DFT results

* ordered Sr₂NBr₀.₅Cl₀.₅ (space group P2/m, No. 10): DFT-r2SCAN volume 23.8 Å³/atom
* C7H16AgB11N4 (space group P-1): r2SCAN+rVV10 field gradient Vzz (Ag) -12.5 ×10²¹ V/m², field gradient's asymmetry (Ag) 0.50
* PtLa₃K₃O₈ (space group R-3m, No. 166): r2SCAN shifted to the HSE06 gap refractive index at 589 nm (across c) 2.02, refractive index at 589 nm (along c) 1.84
* Y₃La₃CaSe₈ (space group R-3m, No. 166): r2SCAN+rVV10 permittivity at 633 nm (ε1) 1.5, permittivity at 633 nm (ε2) 2.2
* Ru₂HoSiC (space group Cmcm, No. 63): DFT-r2SCAN mean Bader basin volume (Ho) 14.7 Å³, mean Bader basin volume (Ru) 17.1 Å³, mean Bader basin volume (Si) 13.1 Å³, mean Bader basin volume (C) 12.0 Å³
* GaPt₃O₈ (space group R-3m, No. 166): r2SCAN+rVV10 states at the Fermi level per eV per atom of its element (Pt 5d) 0.79, states at the Fermi level per eV per atom of its element (Ga 4s) 0.032, states at the Fermi level per eV per atom of its element (Ga 4p) 0.063, states at the Fermi level per eV per atom of its element (O 2p) 0.42
* BaAs3 (space group C2/m): r2SCAN+rVV10 electrons per atom (filled shells, Ba 5p) 6.0, band centre from the Fermi level (filled shells, Ba 5p) -13.91 eV, electrons per atom (filled shells, As 4s) 1.7, band centre from the Fermi level (filled shells, As 4s) -11.26 eV, electrons per atom (filled shells, As 4p) 3.7, band centre from the Fermi level (filled shells, As 4p) -3.49 eV
* Ga₃CuYb (space group C2/m, No. 12): DFT-r2SCAN resistivity times mean free path along worst axis 13.5 ×10⁻¹⁶ Ω m²
* C10H8Cl2HgN2S2 (space group C2/c): r2SCAN+rVV10 quadrupole coupling size (S) 41.6 MHz, highest NQR line (S) 22.9 MHz, field gradient Vzz (Cl) 18.7 ×10²¹ V/m², field gradient's asymmetry (Cl) 0.02, quadrupole coupling size (Cl) 37.0 MHz, highest NQR line (Cl) 18.5 MHz
* CuPt₉Y₂ (space group P4/mmm, No. 123): DFT-r2SCAN colour CIELAB (L*) 81, colour CIELAB (a*) -5, colour CIELAB (b*) -2, colour CIELAB (C*) 6
* YLaNBr₃ (space group C2/m, No. 12): r2SCAN+rVV10 hole density of states mass 6.3 m_e, effective density of valence states at 300 K 4e+20 per cm³, distance to the next valence band 0.31 eV
* NbAgBaS₄ (space group P2₁/m, No. 11): r2SCAN+rVV10 volume 25.6 Å³/atom